Calculations on Al2O3/In0.5Ga0.5As(110) interface with a nearby arsenic vacancy (0.6 Å into the In0.5Ga0.5As from interface 1, the upper (110) face of In0.5Ga0.5As against Al2O3, at a site bonded to 1 Al + 2 Ga + 1 In) with HISS (remark: one site in one model; includes a wider rearrangement of the stack; not converged with the cell's size; the same calculation in HSE06 missed its lab check) yield a transition level above valence band of In0.5Ga0.5As (+1/-1) of 0.53 eV.